When vacant O site in a stack of non-crystalline HfO$_{2}$ between TiN(001) contacts with 5.2×10¹⁴ more O atoms per cm² (d = 2.1 Å from the electrode's outermost plane, interface 1, 1 Hf + 1 Ti coordination, 8.6×10¹³ cm^-2) is calculated with r²SCAN (remark: one site in one model), the defect-induced gain in Bader electrons of the electrode is 0.78 and the shortest interatomic distance across the vacancy (Ti–Hf) is 4.53 Å.